DFT results

At the LAK level, Cd<sub>7</sub>Pd<sub>3</sub> in Im-3m, cubic (remark: doubtful) shows an electronic DOS in a window of about ±0.4 eV centered on the Fermi energy of 0.384 states/eV per atom.

At the GGA-PBEsol level, RuRhCo2Al4 in I4/mmm (-1.5% biaxial strain in the (001) plane) shows an electronic DOS in a window of about ±0.2 eV centered on the Fermi energy of 0.280 states/eV per atom, a ΔE vs. the undeformed cell of 6.987 meV atom⁻¹ and a direction-averaged in-plane stress σ<sub>ip</sub> (positive for tension) of -6.213 GPa.

According to GGA-PBEsol, Al<sub>2</sub>B<sub>3</sub>In<sub>3</sub>P<sub>8</sub> in P222, orthorhombic has a conduction-band effective mass of 0.36 m0.

At the HSE level, PtSe<sub>2</sub> in P2<sub>1</sub>/c, monoclinic (remark: doubtful: it includes the strain energy of another functional's geometry) shows a formation energy of -0.43 eV atom⁻¹.

According to GGA-PBEsol, PtS<sub>7</sub>Sn<sub>3</sub>Te in R3m, rhombohedral (+3% uniaxial strain along [0001], other dimensions held) has a theoretical electronic band gap of 0.45 eV.

According to r2SCAN+rVV10, Cr<sub>2</sub>Ta<sub>3</sub> in I4/mmm, tetragonal has an electronic DOS in a window of about ±0.2 eV centered on the Fermi energy of 1.146 states/eV per atom.

At the GGA-PBEsol level, SnSr<sub>2</sub>Te<sub>5</sub> in Cm, monoclinic shows a theoretical electronic band gap of 0.00 eV.

At the r²SCAN level, CuLaSb in P6<sub>3</sub>/mmc, hexagonal shows an electronic DOS in a window of about ±0.4 eV centered on the Fermi energy of 0.166 states/eV per atom.

According to OFR2, Ti4AlC2Te in P-6m2 has a formation energy of -0.79 eV atom⁻¹.

According to BLYP, Na2SrO2 in P-3m1 has a Hill-averaged shear modulus G<sub>H</sub> of 40.72 GPa, an E<sub>VRH</sub> of 99.60 GPa, an elastic tensor component C<sub>11</sub> of 120.3 GPa, an elastic tensor component C<sub>12</sub> of 36.36 GPa and an elastic tensor component C<sub>13</sub> of 35.21 GPa.

According to MACE-MPA-0+D3(BJ) (machine-learned potential), S in P3221 (+1.5% biaxial strain in the (11-20) plane) has a ΔE vs. the undeformed cell of 1.787 meV atom⁻¹ and a direction-averaged in-plane stress σ<sub>ip</sub> (positive for tension) of 0.731 GPa.

At the HSE level, Bi2GeO5 in Cmc21 shows a theoretical E<sub>g</sub>^dir of 3.851 eV. Experimentally, Bi2GeO5 (orthorhombic, Cmc21) has an optical gap of 3.35 eV (powder, nanostructure, from absorption edge near 370 nm, nanosheet microflowers, UV-vis diffuse reflectance).